formula & space group & system & method & mean density of states in a window of roughly ±0.2 eV centred on E_F [states/eV per atom] & energy difference ΔE with respect to the unstrained lattice [meV atom⁻¹] & average in-plane stress (σ_xx + σ_yy)/2 (tensile > 0) [GPa] \\
\hline
YGaH6 & R-3m & +2% biaxial (0001) strain at constant perpendicular cell length & HISS & 0.021 & 4.041 & 3.627 \\
Y2RuNiZn & Imm2 & biaxial ε_∥ = -1%, (001) plane & GGA-PBEsol & 0.640 & 1.760 & -1.667 \\